Computed values

Compound; Symmetry; System; Functional; Remark; Result
rutile tin(IV) oxide; P4_2/mnm, tetragonal; N_O–N_O, charge state +2, C1 symmetry; PBEsol at r2SCAN's lattice; -; bond length N-N (at the defect) 1.277 Å
rhombohedral perovskite lanthanum aluminum oxide; -; N_O–N_O, charge state +4, C1 symmetry; PBEsol at r2SCAN's lattice; the structure may be metastable in r2SCAN; bond length N-N (at the defect) 1.132 Å
wurtzite aluminium nitride; P6_3mc, hexagonal; N_i–N_i, defect charge +2, Cs point symmetry; RPBE at r2SCAN's lattice; -; bond length N-N (the shortest at the defect) 1.285 Å
(100)-oriented Si0.5Ge0.5 with a bare surface (tilted dimers, p(2×2) superstructure); -; "N atom (in N2, which has no bond to the surface; bonded to N; one of 2 alike) of reacted N2O (split into N2 (with no bond to the surface) and O (on Si)), adsorbed at a surface density of 0.82 × 10¹⁴ per cm²"; r2SCAN+rVV10; "one random arrangement of the alloy; other products may be lower"; "bond length N-N 1.09 Å; height above the adsorbate-free surface's top heavy atom 2.2 Å"